Simulation summary

At the DFT-r2SCAN level, Rh2Pt in Immm shows a CIE 1976 lightness of 92, a CIE 1976 a* coordinate of 0.00, a CIELAB b* of 3 and a CIE 1976 a,b chroma of 3.

At the DFT-r2SCAN level, Ca2PdAu3Zn4 in P-4m2 shows a CIE 1976 lightness of 87, a CIE 1976 a* coordinate of -1, a CIELAB b* of 5 and a CIE 1976 a,b chroma of 5.

According to DFT-r2SCAN, TaCu2Zn3 in P4/mmm has a CIE 1976 lightness of 76, a CIE 1976 a* coordinate of 1, a CIELAB b* of 4 and a CIE 1976 a,b chroma of 4.

At the DFT-r2SCAN level, RbNi4As3 in P4/mmm shows a CIE 1976 lightness of 79, a CIE 1976 a* coordinate of 1, a CIELAB b* of 18 and a CIE 1976 a,b chroma of 18.

At the DFT-r2SCAN level, Zn2Ga4Sn in C2/m shows a CIE 1976 lightness of 95, a CIE 1976 a* coordinate of -1, a CIELAB b* of -1 and a CIE 1976 a,b chroma of 1.

According to DFT-r2SCAN, Ca3Hg2In in P4/mmm has a CIE 1976 lightness of 82, a CIE 1976 a* coordinate of 6, a CIELAB b* of 7 and a CIE 1976 a,b chroma of 9.

According to DFT-r2SCAN, Mo2C in R-3m has a CIE 1976 lightness of 74, a CIE 1976 a* coordinate of 4, a CIELAB b* of -3 and a CIE 1976 a,b chroma of 5.

According to DFT-r2SCAN, SrY2Zn3 in P4/mmm has a CIE 1976 lightness of 76, a CIE 1976 a* coordinate of 1, a CIELAB b* of -1 and a CIE 1976 a,b chroma of 2.

At the DFT-r2SCAN level, TiIr6Zn5 in Immm shows a CIE 1976 lightness of 75, a CIE 1976 a* coordinate of 1, a CIELAB b* of -3 and a CIE 1976 a,b chroma of 3.

At the DFT-r2SCAN level, Hf2CuAu in P4mm shows a CIE 1976 lightness of 77, a CIE 1976 a* coordinate of -1, a CIELAB b* of -4 and a CIE 1976 a,b chroma of 4.

According to DFT-r2SCAN, Y2Pt4Zn3Al in P-4m2 has a CIE 1976 lightness of 81, a CIE 1976 a* coordinate of -1, a CIELAB b* of 15 and a CIE 1976 a,b chroma of 15.

According to DFT-r2SCAN, Pt5AuSi in P4/mmm has a CIE 1976 lightness of 84, a CIE 1976 a* coordinate of -3, a CIELAB b* of 8 and a CIE 1976 a,b chroma of 8.

According to DFT-r2SCAN, Hf2CuBi in P21/m has a CIE 1976 lightness of 72, a CIE 1976 a* coordinate of 1, a CIELAB b* of 0.00 and a CIE 1976 a,b chroma of 1.

At the DFT-r2SCAN level, La6CuGa5 in Cmmm shows a CIE 1976 lightness of 82, a CIE 1976 a* coordinate of -3, a CIELAB b* of 1 and a CIE 1976 a,b chroma of 4.

According to DFT-r2SCAN, SrRhGa in P4/nmm has a CIE 1976 lightness of 75, a CIE 1976 a* coordinate of 8, a CIELAB b* of 4 and a CIE 1976 a,b chroma of 8.

At the DFT-r2SCAN level, MgRhSn in P4/nmm shows a CIE 1976 lightness of 78, a CIE 1976 a* coordinate of -4, a CIELAB b* of 9 and a CIE 1976 a,b chroma of 10.

At the DFT-r2SCAN level, GdPdSn in Pnma shows a CIE 1976 lightness of 72, a CIE 1976 a* coordinate of 2, a CIELAB b* of 5 and a CIE 1976 a,b chroma of 6.

At the r2SCAN+rVV10 level, PaHBr2 in R3m shows a CIE 1976 lightness of 35, a CIE 1976 a* coordinate of 3, a CIELAB b* of -11 and a CIE 1976 a,b chroma of 11.

At the DFT-r2SCAN level, Sc3Rh5Si2 in P4/mbm shows a CIE 1976 lightness of 72, a CIE 1976 a* coordinate of 8, a CIELAB b* of 2 and a CIE 1976 a,b chroma of 8.

According to DFT-r2SCAN, Sc5RuCu4 in P4/mmm has a CIE 1976 lightness of 71, a CIE 1976 a* coordinate of -2, a CIELAB b* of 8 and a CIE 1976 a,b chroma of 8.

At the DFT-r2SCAN level, YRhCu4 in Cmmm shows a CIE 1976 lightness of 86, a CIE 1976 a* coordinate of -1, a CIELAB b* of 5 and a CIE 1976 a,b chroma of 5.

At the r2SCAN+rVV10 level, Y3Ru2 in I4/mmm shows a CIE 1976 lightness of 75, a CIE 1976 a* coordinate of 2, a CIELAB b* of 6 and a CIE 1976 a,b chroma of 6.

At the DFT-r2SCAN level, HoRuGe in Pnma shows a CIE 1976 lightness of 74, a CIE 1976 a* coordinate of 2, a CIELAB b* of 1 and a CIE 1976 a,b chroma of 2.

At the DFT-r2SCAN level, SrPtGe2 in R-3m shows a CIE 1976 lightness of 71, a CIE 1976 a* coordinate of 3, a CIELAB b* of 7 and a CIE 1976 a,b chroma of 8.